First-principles data

Formula; Space group; Functional; Density of states within about 0.2 eV of the Fermi level [states/eV per atom]; Mean Fermi velocity [10⁵ m/s]
Pt2CdGa; P4/mmm; TM; 0.280; 8.439